DFT results

We ran DD-RSH-CAM on chromium on the aluminum site in YAl₃N₄ (space group Cm) (ordered alloy, Wyckoff position 2a, coordinated by 4 N at an average distance of 1.95 Å) and found that its distance from the Cr atom to its nearest neighbour, N (charge -1) is 2.04 Å and its displacement of the Cr atom from the lattice site (charge -1) is 0.10 Å.